| formula | symmetry | method | plasma frequency [eV] | rms electron group velocity at E_F [×10⁵ m/s] | bulk resistivity × electron mean free path [×10⁻¹⁶ Ω m²] | minimum plasma frequency [eV] | highest plasma frequency ω_p in any direction [eV] | product of bulk resistivity and mean free path (ρ_0λ) along the optimal axis [×10⁻¹⁶ Ω m²] |
|---|---|---|---|---|---|---|---|---|
| Ba2Ca3Rh2 | No. 12 | r²SCAN | 2.47 | 3.65 | 31.9 | 1.94 | 2.73 | 26.8 |
| Mg8RhAg2 | No. 12 | r²SCAN | 5.78 | 8.60 | 13.2 | 4.95 | 6.35 | 10.9 |
| La4CuSi3 | Pmm2 | r²SCAN | 1.92 | 2.40 | 36.0 | 1.13 | 2.66 | 20.5 |
| MnCoAl2 | No. 123 | r²SCAN | 4.77 | 5.74 | 13.3 | 4.14 | 5.82 | 8.87 |
| GdCuGe | No. 194 | r²SCAN | 2.40 | 4.53 | 44.5 | 1.11 | 2.84 | 32.1 |
| Pa5Zr | No. 12 | r²SCAN | 4.75 | 3.44 | 8.29 | 3.72 | 5.78 | 6.36 |
| La2MgRh4As3 | No. 115 | r²SCAN | 2.90 | 3.76 | 23.6 | 2.42 | 3.12 | 20.9 |
| Hf6NiRh5 | No. 71 | r²SCAN | 4.57 | 4.61 | 11.4 | 3.76 | 5.84 | 7.06 |
| K5V3Cl12 | No. 189 | r2SCAN+U+rVV10 | 0.46 | 0.74 | 178 | 0.09 | 0.79 | 61.4 |
| CaY2Au4In | No. 166 | r²SCAN | 3.86 | 5.26 | 19.0 | 3.79 | 4.00 | 17.7 |
| CuTeSe4 | No. 13 | r2SCAN+rVV10 | 1.86 | 2.68 | 41.7 | 1.65 | 2.20 | 30.8 |
| SrLa4Y3Te8 | No. 166 | r2SCAN+rVV10 | 4.01 | 5.89 | 19.3 | 3.95 | 4.12 | 18.4 |